Computed values

| Crystal | Space group | System | Functional | Basal-plane ρλ [10⁻¹⁶ Ω m²] | c-axis resistivity–mean free path product [10⁻¹⁶ Ω m²] | ΔE vs. the undeformed cell [meV/atom] | Direction-averaged in-plane stress σip (positive for tension) [GPa] |
|---|---|---|---|---|---|---|---|
| cubic tantalum (Ta) | #229 | -1% equibiaxial strain in (111) | MS-B86bl | 4.122 | 4.055 | 3.021 | -2.854 |
| delta-titanium nitride | - | -1.2% equibiaxial strain in (111) | DFT-LDA | 5.769 | 5.934 | 5.479 | -7.717 |